When the Cu(001)–B-terminated aluminium diboride-type NbB₂(0001) interface is calculated with r2SCAN+rVV10, the reversible work per unit area to separate the interface into two free surfaces is 3.40 J/m^2, the interfacial work of adhesion (bounded above by 2γ of the metal) is 3.40 J/m^2, the contact angle is 47 deg and the vertical distance across the interface is 1.76 Å.
When a film of InBr(111) on Hf₂N₂S(0001) is calculated with r2SCAN+rVV10 with HSE06 band edges, the ΔEv (InBr relative to Hf₂N₂S) is 0.87 eV and the ΔEc (InBr relative to Hf₂N₂S) is 0.43 eV.